{"formula": "HfSn3SSe7", "sg": "P3m1", "case": "Te substituting for Se (site 4 of 7), 1 in 21", "xc": "PET-OMat-S+D3(BJ) (machine-learned potential)", "substitution energy [eV]": 0.56}
{"formula": "Rh2AgZn3", "sg": "P4/mmm, tetragonal", "case": "neutral Ag antisite on the Rh site, 24-atom cell, μ_i = μ_i(pure element)", "xc": "r2SCAN+SOC", "formation energy E_f [eV]": 0.81}